Crystal & Symmetry & Method & Longitudinal speed of sound in a polycrystal [km/s] & Transverse speed of sound in a polycrystal [km/s] & Elastic Debye temperature [K] \\
\hline
Mn5Fe2Ni3 & Cmmm & PBEsol & 6.044 & 3.148 & 467.0 \\
Sr2Cu2BiSb & C2/m & PBEsol & 3.747 & 2.219 & 247.2 \\
FeW3 & Fm-3m & PET-OMat-S (machine-learned potential) & 4.526 & 2.177 & 296.8 \\
Ga2AlB2P5 & Cm & PET-OMat-S (machine-learned potential) & 7.539 & 4.500 & 579.1 \\
Mo2MnV2Co & C2/m & PBEsol & 6.649 & 3.315 & 474.1 \\
Cd2Si2SbAs3 & C2 & PBEsol & 4.436 & 2.387 & 270.6 \\
Sr6HfO8 & Fm-3m & MACE-MPA-0 (machine-learned potential) & 5.428 & 3.217 & 407.0 \\
Ba2SrCaSe3S & Pm & PBEsol & 4.206 & 2.417 & 256.3 \\
TiRhP & F-43m & r2SCAN & 6.512 & 3.198 & 427.4 \\
Cr4SnS8 & F-43m & MACE-MPA-0 (machine-learned potential) & 4.494 & 2.355 & 289.1 \\
GaAl4P2As3 & Imm2 & PBEsol & 6.172 & 3.481 & 412.4 \\
Ag4Ga4Se7S & P1 & PBEsol & 3.900 & 1.845 & 214.6 \\
Sr2Ni2Pd4Sn & C2 & PBEsol & 4.132 & 1.923 & 243.6 \\
InAl2GaP3As & Pm & PBEsol & 5.857 & 3.252 & 384.2 \\
Co7Pt3 & C2/m & PBEsol & 5.342 & 2.860 & 415.6 \\
In5AlAs2P4 & P1 & PET-OMAD-S (machine-learned potential) & 4.623 & 2.477 & 280.2 \\